Simulation summary

| Formula | System | Theory | Remark | Result |
|---|---|---|---|---|
| amorphous Ga-Zn-O with Ga:Zn = 5:1 | O atom (bonded to 2 Ga and 1 Zn; 3.13 Å from the defect) at an O vacancy (charge 0; the missing O was bonded to 3 Ga; nearest metals Ga at 1.5 Å, Ga at 1.5 Å, Ga at 2.4 Å, Ga at 2.9 Å and Ga at 3.3 Å) | r2SCAN meta-GGA | such values missed their lab check; a learned potential made the glass | quadrupole coupling C_Q of ¹⁷O 6.39 MHz; field-gradient asymmetry η 0.70 |
| amorphous In-Ga-O with In:Ga = 1:5 | O atom (neighbours Ga at 1.88 Å (which has 5 O), Ga at 1.91 Å (4 O), Ga at 2.00 Å (4 O); 2.5 Å from the defect) at interstitial H (charge -1; as H on metal; nearest metals Ga at 1.6 Å, Ga at 2.3 Å, Ga at 2.4 Å, Ga at 2.8 Å and Ga at 3.0 Å) | r2SCAN meta-GGA | such values missed their lab check; a learned potential made the glass; usually not the lowest form at this charge | quadrupole coupling C_Q of ¹⁷O 4.77 MHz; field-gradient asymmetry η 0.87 |
| amorphous In-Ga-O with In:Ga = 1:1 | O atom (bonded to 4 In; 3.09 Å from the defect) at an O vacancy holding two H (charge 0; as two H on metals; the missing O was bonded to 2 In and 1 Ga; nearest metals Ga at 1.7 Å, In at 2.2 Å, In at 2.2 Å, In at 3.6 Å and Ga at 3.7 Å) | LAK on r2SCAN geometries | such values missed their lab check; a learned potential made the glass | quadrupole coupling C_Q of ¹⁷O -1.93 MHz |
| amorphous Ga-Zn oxide (Ga:Zn = 2:1) | O atom (bonded to 2 Ga at 1.79 to 1.83 Å), defect-free, quenched sample 3 | LAK on r2SCAN geometries | such values missed their lab check; a learned potential made the glass | quadrupole coupling C_Q of ¹⁷O -5.31 MHz |
| a-InGaZnO (In:Ga:Zn = 2:3:1) | O atom (bonded to 3 In; 2.91 Å from the defect) at interstitial H (charge +1; as a hydroxyl; nearest metals Ga at 2.5 Å, In at 2.7 Å, In at 2.9 Å, Zn at 3.1 Å and Ga at 3.1 Å) | r2SCAN meta-GGA | such values missed their lab check; a learned potential made the glass | quadrupole coupling C_Q of ¹⁷O 4.75 MHz; field-gradient asymmetry η 0.36 |
| amorphous In-Zn-O with In:Zn = 1:3 | O atom (bonded to 3 In and 1 Zn at 2.00 to 2.36 Å), defect-free, melt-quenched sample 7 | LAK on r2SCAN geometries | such values missed their lab check; a learned potential made the glass | quadrupole coupling C_Q of ¹⁷O -1.96 MHz |
| amorphous Ga-Zn-O with Ga:Zn = 1:5 | O atom (of a hydroxyl; neighbours Zn at 2.01 Å (which has 4 O), Zn at 2.04 Å (4 O), Zn at 2.11 Å (4 O); H at 0.992 Å; 0.99 Å from the defect) at interstitial H (charge -1; as a hydroxyl; nearest metals Zn at 2.4 Å, Ga at 2.4 Å, Zn at 2.5 Å, Zn at 2.7 Å and Zn at 2.7 Å) | HSE06 on r2SCAN geometries | such values missed their lab check; a learned potential made the glass; metals trap two of the electrons, and in HSE06 such forms are almost never as stable as charge +1; includes a lasting rearrangement of the glass; the sign means little, as η is near 1 | quadrupole coupling C_Q of ¹⁷O 3.76 MHz; field-gradient asymmetry η 0.84 |
| amorphous In-Ga-O with In:Ga = 1:2 | O atom (bonded to 3 Ga at 1.79 to 1.93 Å), defect-free, melt-quenched sample 4 | r2SCAN with semicore states | such values missed their lab check; a learned potential made the glass; the sign means little, as η is near 1 | quadrupole coupling C_Q of ¹⁷O 4.58 MHz |
| a-InGaZnO (In:Ga:Zn = 2:1:3) | O atom (bonded to 1 Ga and 2 Zn; 1.62 Å from the defect) at interstitial H (charge +1; as a hydroxyl; nearest metals Ga at 2.2 Å, Zn at 2.4 Å, Zn at 2.6 Å, Ga at 2.9 Å and In at 2.9 Å) | r2SCAN meta-GGA | such values missed their lab check; a learned potential made the glass; the sign means little, as η is near 1 | quadrupole coupling C_Q of ¹⁷O -3.22 MHz; field-gradient asymmetry η 0.99 |
| amorphous In-Zn-O with In:Zn = 1:2 | O atom (bonded to 4 Zn; 4.00 Å from the defect) at interstitial H (charge -1; as a hydroxyl; nearest metals In at 2.4 Å, Zn at 2.5 Å, Zn at 2.5 Å, In at 2.6 Å and Zn at 3.4 Å) | LAK on r2SCAN geometries | such values missed their lab check; a learned potential made the glass; it may ionize in a larger cell; metals trap two of the electrons, and in HSE06 such forms are almost never as stable as charge +1 | quadrupole coupling C_Q of ¹⁷O 2.52 MHz |
| amorphous In-Zn-O with In:Zn = 2:1 | O atom (bonded to 4 In; 3.95 Å from the defect) at interstitial H (charge +1; as a hydroxyl; nearest metals Zn at 2.4 Å, In at 2.8 Å, In at 2.8 Å, In at 2.9 Å and In at 3.2 Å) | LAK on r2SCAN geometries | such values missed their lab check; a learned potential made the glass | quadrupole coupling C_Q of ¹⁷O -2.57 MHz |
| a-InGaZnO (In:Ga:Zn = 3:2:1) | O atom (bonded to 2 In, 1 Ga and 1 Zn at 1.98 to 2.25 Å), defect-free, melt-quenched sample 5 | r2SCAN with semicore states | such values missed their lab check; a learned potential made the glass; the sign means little, as η is near 1 | quadrupole coupling C_Q of ¹⁷O -1.95 MHz |
| a-InGaZnO (In:Ga:Zn = 1:4:1) | O atom (bonded to 1 In, 2 Ga and 1 Zn; to 2 Ga and 1 Zn without the defect; 3.52 Å from the defect) at an O vacancy holding two H (charge +2; as one H on metal and a hydroxyl; the missing O was bonded to 2 Ga and 1 Zn; nearest metals Ga at 1.8 Å, Ga at 1.9 Å, Zn at 2.6 Å, Ga at 2.9 Å and Ga at 3.7 Å) | HSE06 on r2SCAN geometries | such values missed their lab check; a learned potential made the glass; the sign means little, as η is near 1 | quadrupole coupling C_Q of ¹⁷O -4.15 MHz |
| amorphous In-Zn oxide (In:Zn = 5:1) | O atom (bonded to 2 In and 2 Zn; 3.53 Å from the defect) at an O vacancy holding two H (charge +2; as one H on metal and a hydroxyl; the missing O was bonded to 3 In; nearest metals In at 2.0 Å, In at 2.1 Å, In at 2.3 Å, Zn at 3.4 Å and In at 3.6 Å) | r2SCAN meta-GGA | such values missed their lab check; a learned potential made the glass | quadrupole coupling C_Q of ¹⁷O 2.13 MHz; field-gradient asymmetry η 0.86 |
| amorphous In-Ga-O with In:Ga = 2:1 | O atom (bonded to 2 In and 1 Ga; 2.74 Å from the defect) at an O vacancy holding two H (charge 0; as two H on metals; the missing O was bonded to 1 In and 2 Ga; nearest metals Ga at 1.9 Å, Ga at 2.0 Å, In at 2.5 Å, In at 3.1 Å and In at 3.3 Å) | HSE06 on r2SCAN geometries | such values missed their lab check; a learned potential made the glass | quadrupole coupling C_Q of ¹⁷O 5.59 MHz |
| amorphous Ga-Zn-O with Ga:Zn = 1:2 | O atom (bonded to 1 Ga and 3 Zn; 3.78 Å from the defect) at an O vacancy holding two H (charge +2; as one H on metal and a hydroxyl; the missing O was bonded to 1 Ga and 3 Zn; nearest metals Ga at 1.7 Å, Zn at 2.1 Å, Zn at 2.3 Å, Zn at 2.9 Å and Ga at 3.4 Å) | HSE06 on r2SCAN geometries | such values missed their lab check; a learned potential made the glass | quadrupole coupling C_Q of ¹⁷O 2.72 MHz |